[rigid-ion Morse (force field)] ZrSi3O8 (R3m, no. 160): volume = 20 Å³/atom
[DFT-PBE] SnGeSiN4 (Pm, no. 6): volume = 13 Å³/atom
[Tersoff (force field)] Si5Ge3 (P-43m, no. 215), -1.5% uniaxial strain along [110]: volume = 21 Å³/atom
[AM05] CdSb2 (Pna21): volume = 35 Å³/atom
[EAM (force field)] W2CuAl5 (P4/mmm, no. 123), -1.6% biaxial strain in the (110) plane: volume = 16 Å³/atom
[DFT (LDA)] Al3B5N8 (Pmm2, no. 25), at 6 GPa: volume = 9 Å³/atom
[MACE-MPA-0 (machine-learned potential)] HfV2H4 (I41/a, no. 88), -2% biaxial strain in the (100) plane: volume = 8 Å³/atom
[DFT-r2SCAN] Cd2C (Fm-3m, no. 225): volume = 17 Å³/atom